A neutral missing tin atom (VSn) (site 1 of 3) in trigonal Au₃CuNi₂Sn₆ (P-3m1) (36-atom cell, from the pure elements) was studied in r²SCAN+SOC, where its ΔEf equals 1.36 eV. Within r²SCAN, a neutral C vacancy (site 1 of 2) in Ta5C2N3 (Cm) (30-atom cell, from the pure elements) is found to have a ΔEf of 2.07 eV.